zinc-blende ZnS, Na-for-Zn substitution (Na_Zn), charge -1, atom: S with 3 Zn at 2.28 Å and 1 Na at 2.55 Å, 2.6 Å from the defect by r2SCAN ΔSCF (remark: such values missed their lab check, which had only other elements) -> S 2p XPS chemical shift relative to the defect-free host -0.99 eV, initial-state term of ΔE_B(S 2p) (defective minus perfect crystal) -1.13 eV, final-state contribution to the S 2p core-level shift relative to the perfect crystal 0.14 eV